{"compound": "gaseous SiMe3⁺", "system": "singlet, cation of: trimethylsilyl radical", "method": "ωB97X-D3(BJ)", "net atomic charge of silicon in the Hirshfeld scheme [e]": 0.72, "Hirshfeld charge q(CH3) of each methyl ligand [e]": 0.09}
{"compound": "gaseous SiH(OH)2⁻", "system": "singlet, anion of: hydridodihydroxosilicon", "method": "ωB97X-D3(BJ)", "net atomic charge of silicon in the Hirshfeld scheme [e]": -0.21, "Hirshfeld charge on the terminal H atom bonded to the central Si [e]": -0.18, "lowest Hirshfeld charge on a single hydroxo ligand [e]": -0.31, "highest net Hirshfeld charge of any hydroxido ligand [e]": -0.30}
{"compound": "gaseous SiH2(NHMe2)⁻", "system": "doublet, in loosely held pieces, anion of: (dimethylamine)dihydridosilicon", "method": "ωB97X-D3(BJ)", "remark": "the ion is at best metastable", "net atomic charge of silicon in the Hirshfeld scheme [e]": -0.49, "Hirshfeld spin on Si": 0.90}
{"compound": "gaseous SiEt(NMe2)2⁺", "system": "singlet, cation of: bis(dimethylamido)(ethyl)silicon", "method": "ωB97X-D3(BJ)", "net atomic charge of silicon in the Hirshfeld scheme [e]": 0.61, "total Hirshfeld charge of the C₂H₅ ligand [e]": 0.10, "Hirshfeld charge per dimethylamido ligand [e]": 0.14}